Simulation summary

Q: What does DFT-r2SCAN give for an H atom (of a hydroxyl; nearest O at 0.972 and 2.34 Å; its O has Ga at 1.93 Å (which has 5 O), Zn at 1.98 Å (4 O), Zn at 2.31 Å (5 O)) at interstitial H (charge -1; as a hydroxyl; nearest metals Zn at 2.4 Å, Ga at 2.4 Å, Zn at 2.4 Å, Zn at 2.6 Å and Ga at 3.2 Å) in amorphous GaZnO_x (Ga/Zn = 1/1) (remark: such values missed their lab check, which had only other elements; a learned potential made the glass; metals trap two of the electrons; includes a lasting rearrangement of the glass)?
A: The ²H NMR quadrupolar coupling parameter C_Q is 0.277 MHz and the asymmetry parameter η of the electric field gradient tensor is 0.05.